r²SCAN+rVV10 run on ordered AgIn₀.₅Al₀.₅Te₂ (I-4, tetragonal), (211) slab finished: surface energy σ = 0.51 J/m2
r2SCAN meta-GGA run on PbBrCl (Pnma), (001) surface finished: surface energy σ = 0.15 J/m2